Calculated properties

Q: What does CCSD(T)//ωB97X-D3(BJ) give for the gas-phase ion-pair formation e⁻ + SbCl2(NMe2) → SbCl(NMe2)⁺ + Cl⁻ + e⁻ (remark: not checked against measurements)?
A: The thermochemical threshold energy at 0 K is 6.71 eV.

Q: What does B2GP-PLYP-D3(BJ)//ωB97X-D3(BJ) give for the ionizing collision of an electron with a free NbCl$_5$(AsH$_3$) molecule producing NbCl$_4$(AsH$_3$) + Cl⁺ + 2e (remark: not checked against measurements)?
A: The thermochemical threshold energy at 0 K is 15.95 eV.